compound	case	method	remark	result
reaction (Cp)* → cyclo[CCHCHCHCH]* + H* on Si-terminated IrSi(011) (axes b < a < c)	-	harmonic transition-state theory on optB88-vdW//rev-vdW-DF2	the same calculation in rev-vdW-DF2 missed its lab check on barriers	log10 of the forward rate constant in s⁻¹ (200 °C) 3.9; log10 of the forward rate constant in s⁻¹ (300 °C) 5.6; log10 of the forward rate constant in s⁻¹ (400 °C) 6.8; log10 of the backward rate constant in s⁻¹ (300 °C, per site at unit coverages) 8.0
gaseous SnCl(NH2)3⁺	doublet, cation of: triamidochlorotin	ωB97X-D3(BJ)	-	largest N-Sn-N angle 124 degrees
Ir(cyclo[C(CH2)CHCHCHCH])(cod) adsorbed on Ir(211)	cod: 1,5-cyclooctadiene	rev-vdW-DF2	-	shortest bond from adsorbate Ir to surface Ir 2.69 Å; shortest bond from adsorbate C to surface Ir 2.09 Å; longest Ir-C bond length within the adsorbate 2.24 Å; longest C-C bond length within the adsorbate 1.54 Å
ZnF2(110) with a single ZnF2 unit added	reaction Zn(hfac)* + F* + Hhfac(g) → Zn(hfac)2* + HF(g) at the added Zn atom (originally bonded to 5 F), 1.65 nm² surface cell	rev-vdW-DF2//r2SCAN+rVV10	not checked against measurements	reaction energy of the ligand's uptake -0.27 eV
a-InGaZnO (In:Ga:Zn = 3:1:1)	O atom (bonded to 1 In, 1 Ga and 2 Zn; to 2 In, 1 Ga and 1 Zn without the defect; 2.19 Å from the defect) at an O vacancy (charge 0; the missing O was bonded to 2 In and 1 Zn; nearest metals In at 1.7 Å, Zn at 1.8 Å, In at 1.9 Å, In at 3.3 Å and Zn at 3.3 Å)	HSE06 on r2SCAN geometries	such values missed their lab check; a learned potential made the glass; it may ionize in a larger cell; includes a lasting rearrangement of the glass	quadrupole coupling C_Q of ¹⁷O 2.13 MHz
thermal ALD of RuSi on Ru/Si-terminated CsCl-type RuSi(110) from Ru(EtCp)2, then Si3H8	doses: 10 Pa for 2 s then 100 Pa for 10 s, with 5 s purges	a mean-field microkinetic model on optB88-vdW//rev-vdW-DF2 (worse than guessing on published processes)	this model missed its lab check; growth from the precursor alone may be false; the model has no sink for the precursor's carbon, so any that stays limits growth; no growth of RuSi, with solid SiC favoured; that may be false, as this functional puts deposition too far uphill	net Ru growth per cycle (100 °C) 0.00 atoms/nm²; net Si growth per cycle (100 °C) 0.00 atoms/nm²; net Ru growth per cycle (200 °C) 0.00 atoms/nm²; net Si growth per cycle (200 °C) 0.00 atoms/nm²
amorphous InGaZnO4	O atom (bonded to 1 In, 1 Ga and 1 Zn; 3.99 Å from the defect) at an O vacancy holding two H (charge 0; as two H on metals; the missing O was bonded to 2 In, 1 Ga and 1 Zn; nearest metals In at 2.1 Å, Zn at 2.2 Å, Ga at 2.3 Å, In at 2.6 Å and Zn at 3.0 Å)	r2SCAN	not checked against measurements; a learned potential made the glass; with the core hole its sign may differ	initial-state O 1s binding-energy shift (relative to its element's mean in the defect-free film) -0.56 eV; initial-state O 1s binding-energy shift (relative to the same atom without the defect) 0.02 eV
H interstitial in an amorphous In-Ga mixed oxide (In:Ga = 2:1 by moles of metal)	number of atoms: 180, sample index: 4	r2SCAN + transition-state theory	a learned potential made the glass; not checked against measurements	ratio of the proton's diffusivity to the deuteron's (at 100 °C) 1.9; ratio of the proton's diffusivity to the deuteron's (at 200 °C) 1.9; ratio of the proton's diffusivity to the deuteron's (at 300 °C) 1.8; ratio of the proton's diffusivity to the deuteron's (at 400 °C) 1.8